DFT results

Formula & Space group & Case & Theory & Remark & Conduction-band effective mass [m0] \\
\hline
AlTlCs₂Cl₆ & Fm-3m & +0.75% equibiaxial strain in (111) & HSE06 & doubtful & 0.45 \\
K2Au2TiSe4 & C222 & - & rSCAN & - & 0.48 \\
P2-type CoNaO₂ & - & - & PBEsol & - & 1.05 \\
Lu₂Si₂Se₇ & C2/m & - & r2SCAN & - & 0.31 \\
Ag₆AsPO₈ & R3 & - & PBEsol & - & 0.78 \\
C6H3Br3 & C2/c & - & rVV10 & doubtful & 1.22 \\
Bi₂Ba₄S & I4/mmm & external pressure of 4.5 GPa & r2SCAN & - & 0.38 \\
Fr4ZnP2 & R-3m & - & HSE06 & - & 0.23 \\
LiCa2AgCl6 & R3 & at 1 GPa & PBEsol & - & 0.48 \\
MgPbSSe & R-3m & - & r2SCAN & - & 0.36 \\
hexagonal LiO & P6₃/mmc & - & GLLB-SC & - & 0.96 \\
Al₂S₃ & I4₁md & - & PBEsol & - & 0.42 \\
LiZrRhSi & F-43m & - & WC & - & 0.45 \\
CoZrLiSi & F-43m & - & PBEsol & doubtful & 2.55 \\
CdLi₂GeS₄ & I-42m & - & r2SCAN & - & 0.27 \\
C₄H₈N₂S₄ & C2/m & - & r2SCAN+D3(BJ) & doubtful & 1.52 \\
Ba5BiSbO2 & Cm & - & HSE06 & - & 0.71 \\
CH₃Cl & Cmc2₁ & - & r2SCAN+D3(BJ) & - & 0.90 \\
ZnNiC₆N₆ & Fm-3m & - & r2SCAN & - & 3.16 \\
Rh₄Sb₄SeS₃ & R3 & - & PBEsol & doubtful & 1.31 \\
Nb9AsO25 & P4/n & +3% uniaxial strain along [110], other dimensions held & r2SCAN+rVV10 & doubtful & 1.25 \\
GeF₄ & C2/c & - & rVV10 & - & 0.71 \\
HgCd₂Mg₃Se₆ & P3m1 & external pressure of 8 GPa & HSE06 & - & 0.16 \\
In3Ga2P4As & I-4m2 & at 3 GPa & PBEsol & - & 0.07 \\
Ag₂SrC₂O₆ & P-3 & - & MGGAC & - & 0.66 \\
Sc₂Ba₂O₅ & P4/mmm & - & TASK & - & 0.72 \\
GaCaAsO & P6₃mc & under +1.5% shear between [0001] and [1-100] & r2SCAN & doubtful & 0.29 \\
Ti₂ZrPb₃O₉ & Pm & +0.8% strain applied along the [001] axis & PBEsol & doubtful & 0.99 \\
C₂H₆Hg & P2₁/c & under +3.38% shear between [001] and [010] & HLE17 & - & 1.48 \\
Cu₂MgSiSSe₃ & Cm & -1.6% equibiaxial strain in (001) & r2SCAN & - & 0.19 \\
MgSnPb₃Te₅ & R3m & - & PBEsol & - & 0.17 \\
C₁₄H₁₆N₂Se₆ & P-1 & external pressure of 4 GPa & r2SCAN+D3(BJ) & - & 1.42 \\